DFT results

Fm-3m Au(100) on C2/m TaSb2(20-1), fit 2
functional: r2SCAN+rVV10
work of separation: 1.89 J/m²
shortest distance across: 2.59 Å
contact potential: 0.232 eV

Mg(0001) on a NbB2(10-11) substrate
functional: r2SCAN+rVV10
work of separation: 2.00 J/m²
shortest distance across: 2.33 Å
contact potential: -0.542 eV

rock salt-type TiN(001)/Ag(001) interface
functional: r2SCAN+rVV10
work of separation: 1.31 J/m²
work of adhesion (at most twice the metal's surface energy): 1.31 J/m²
contact angle: 89.1 degrees
spacing: 2.65 Å

cubic GeTe(110) on a ZnTe(110) substrate
functional: r2SCAN+rVV10
work of separation: 0.606 J/m²
shortest distance across: 2.73 Å
interface dipole: -0.156 eV

P-6m2 ZrTe(10-10) on Pm-3m Cu3Au(100)
functional: r2SCAN+rVV10
work of separation: 1.29 J/m²
shortest distance across: 2.60 Å
contact potential: -0.0852 eV

NdRhO3(100) on a ZnGeAs2(110) substrate
functional: r2SCAN+rVV10
work of separation: 1.82 J/m²
shortest distance across: 1.83 Å
interface dipole: -0.276 eV

RbDyS2(10-14) on a La2SiO5(010) substrate
functional: r2SCAN+rVV10
work of separation: 0.759 J/m²
shortest distance across: 2.17 Å
interface dipole: 0.213 eV

PtTe2(0001) on an AlGaN2(010) [wurtzite (10-10)] substrate
functional: r2SCAN+rVV10
remark: this method failed a lab check: work of separation
work of separation: 0.574 J/m²

Mg(0001) on an Ir3Si4(100) substrate
functional: r2SCAN+rVV10
work of separation: 2.27 J/m²
shortest distance across: 2.67 Å
contact potential: -0.821 eV

LiI(110) on a SrBi2O4(100) substrate
functional: r2SCAN+rVV10
work of separation: 0.376 J/m²
shortest distance across: 1.98 Å
interface dipole: 1.85 eV

Rb2PbCl6(110) on a BaSnO3(110) substrate
functional: r2SCAN+rVV10
work of separation: 0.833 J/m²
shortest distance across: 2.09 Å
interface dipole: -0.214 eV

Pm-3m YPt3(110) on Fm-3m Ni(110)
functional: r2SCAN+rVV10
work of separation: 4.19 J/m²
shortest distance across: 2.39 Å
contact potential: 0.443 eV

C2/m TaSb2(20-1) on P63/mmc BN(0001)
functional: r2SCAN+rVV10
remark: this method failed a lab check: work of separation
work of separation: 0.339 J/m²

cubic TaN(100) on a TiN(100) substrate, fit 2
functional: r2SCAN+rVV10
work of separation: 1.56 J/m²
shortest distance across: 1.99 Å
contact potential: 0.955 eV

P3121 Se(10-10) on P63mc GaN(10-10)
functional: r2SCAN+rVV10
work of separation: 0.648 J/m²
shortest distance across: 1.88 Å
interface dipole: 0.315 eV

SnSe(100) (Pnma) on a NaI(110) substrate
functional: r2SCAN+rVV10
work of separation: 0.265 J/m²
shortest distance across: 3.15 Å
interface dipole: -0.164 eV

Cmcm Hf3AlN(021) on P-421m BaS3(001)
functional: r2SCAN+rVV10
remark: this method failed a lab check: work of separation
work of separation: 3.73 J/m²

AuBr(001) on a MoO3(100) substrate
functional: r2SCAN+rVV10
work of separation: 0.154 J/m²
shortest distance across: 2.99 Å
interface dipole: -1.16 eV

MgBe2N2(10-11) on an AlF3(10-14) substrate
functional: r2SCAN+rVV10
work of separation: 0.876 J/m²
shortest distance across: 1.57 Å
interface dipole: -3.60 eV

Pt2Si(100) on an InF3(01-12) substrate
functional: r2SCAN+rVV10
remark: this method failed a lab check: work of separation
work of separation: 0.597 J/m²

CaSnF6(01-12) on a Xe(110) substrate, fit 3
functional: r2SCAN+rVV10
work of separation: 0.173 J/m²
shortest distance across: 3.31 Å
interface dipole: 0.478 eV

SnO(001) on a BaSiN2(010) substrate
functional: r2SCAN+rVV10
work of separation: 0.347 J/m²
shortest distance across: 3.77 Å
interface dipole: 2.12 eV

R-3c Al2O3(01-12) on Pbca HfO2(001)
functional: r2SCAN+rVV10
work of separation: 3.09 J/m²
shortest distance across: 1.77 Å
interface dipole: -1.19 eV

V2AlC(0001) on a BaMg2Sb2(0001) substrate, fit 2
functional: r2SCAN+rVV10
remark: this method failed a lab check: work of separation
work of separation: 2.16 J/m²

In(101) on a CuAl2(110) substrate
functional: r2SCAN+rVV10
work of separation: 1.40 J/m²
shortest distance across: 2.69 Å
contact potential: -0.500 eV

Pm-3m CoGa(110) on F-43m NbFeSb(110)
functional: r2SCAN+rVV10
remark: this method failed a lab check: work of separation
work of separation: 4.06 J/m²

BaMoO3(111) on a Nd(0001) substrate
functional: r2SCAN+rVV10
work of separation: 2.63 J/m²
shortest distance across: 2.42 Å
contact potential: 0.702 eV

Im-3m Na(100) on P42/mnm FeF2(110)
functional: r2SCAN+rVV10
remark: this method failed a lab check: work of separation
work of separation: 0.780 J/m²

Pt(111) on a WN(0001) substrate, fit 2
functional: r2SCAN+rVV10
work of separation: 6.78 J/m²
shortest distance across: 2.64 Å
contact potential: 0.504 eV

Ta3Al2C(100) on an α-W(100) substrate
functional: r2SCAN+rVV10
work of separation: 6.52 J/m²
shortest distance across: 2.09 Å
contact potential: -0.0337 eV

R-3 La4Ti3O12(01-12) on R-3m Ge4As2Te7(0001)
functional: r2SCAN+rVV10
work of separation: 0.398 J/m²
shortest distance across: 2.98 Å
interface dipole: -0.498 eV

P4/nmm PaAs2(001) on P4/mmm FePd(001)
functional: r2SCAN+rVV10
work of separation: 3.43 J/m²
shortest distance across: 2.50 Å
contact potential: 0.0608 eV